DFT results

Crystal  Case  Functional  Remark  Reactive adsorption energy from the gas (negative if exothermic) [eV]
SiH2I2(ads) on dehydrated amorphous SiO2, 1.4 free OH per 100 Å², strained Si exposed  coverage 0.69 per nm², reacted: split into SiHI2 (on O) and H (on Si), 1 Si-H bond opened  RPBE-D3//r²SCAN+rVV10  the same calculation in r2SCAN+rVV10 missed its lab check; one small patch, and a learned potential made the glass; the surface is metastable, as it has a lower form; other products may be lower  -2.67
HCOOH on a Si(100)-(2×1) slab whose dimer atoms each carry one Cl  coverage 0.85 per nm², reacted: 1 of its O on 1 Si, its C on 1 Si, inserted into a surface bond, and in the surface 1 Si-Si bond opened  HSE06-D3//r²SCAN+rVV10  not checked against measurements; other products may be lower  -0.23